Calculated properties

According to HSE06, intermetallic Cs2BaSrBi2 (P-4m2) has a highest zone-centre vibration of the computed cell of 122.5 cm⁻¹ and an energy of mixing from CsSrBi and CsBaBi in the P4/nmm structure of 6.729 meV/atom. According to r²SCAN, 4H-Ag (P63/mmc) (-2.4% uniaxial strain along [11-20]) has a mean transverse strain of 0.837 %. At the PBEsol level, MgSc2Se2Te2 (P1) (remark: without LO-TO splitting) shows a top optical phonon of 290 cm-1. According to PBEsol, AuAsO2 (P21/m) has an energy of formation of -0.61 eV/atom. At the r²SCAN level, copper tantalum antimonide (CuTa2Sb3) (P-4m2) (lattice parameters set to CuZr2Sb3 values) shows a lowest optical phonon at the zone centre (negative if imaginary) of 72.48 cm⁻¹. According to PET-OMat-S (machine-learned potential), Al6BSb7 (R3m) has an energy of formation of 0.01 eV/atom. According to r²SCAN, intermetallic Mg3Ti2Ru (P4/mmm) has a computed band gap of 0.00 eV. At the r²SCAN level, GeCu2O4 (C2/c) (uniaxial strain ε = +1.2% along [100]) shows a lowest optical phonon at the zone centre (negative if imaginary) of 111.4 cm⁻¹.